Computed values

AlGa2As3 (space group P3m1), Ge substituting for As (next to 3 Al and 1 Ga), sublattice concentration 1/12 by DFT (PBEsol) → substitution energy 1.55 eV